First-principles data

formula	space group	system	functional	mean atomic volume [Å^3/atom]
NbAu	P4/mmm	-1% biaxial strain in the (001) plane	HSE	17.1
Be1 P1 Rb1	P6₃/mmc	-	r²SCAN	22.4